zincblende GaAs [F-43m, cubic], Pt at an interstitial site, in its lowest form at each charge
functional: r²SCAN
relaxation volume (charge +1, Fermi level at the valence band top): 21.0 Å³
relaxation volume (charge +1, Fermi level at the conduction band bottom): 38.7 Å³
slope of the formation energy with tensile biaxial strain in the (001) plane (charge +1, Fermi level at the valence band top, minimum over orientations): -136 meV/%
slope of the formation energy with tensile biaxial strain in the (001) plane (charge +1, Fermi level at the valence band top, maximum over orientations): -80 meV/%
slope of the formation energy with tensile strain under uniaxial stress along [110] (charge +1, Fermi level at the valence band top, minimum over orientations): -80 meV/%
slope of the formation energy with tensile strain under uniaxial stress along [110] (charge +1, Fermi level at the valence band top, maximum over orientations): -30 meV/%

Ge-I, substitutional Bi impurity complexed with a monovacancy, in its lowest form at each charge
functional: r²SCAN
relaxation volume (charge 0): -4.0 Å³
slope of the formation energy with tensile biaxial strain in the (001) plane (charge 0, minimum over orientations): -10 meV/%
slope of the formation energy with tensile biaxial strain in the (001) plane (charge 0, maximum over orientations): 40 meV/%
slope of the formation energy with tensile strain under uniaxial stress along [110] (charge 0, minimum over orientations): -12 meV/%
slope of the formation energy with tensile strain under uniaxial stress along [110] (charge 0, maximum over orientations): 38 meV/%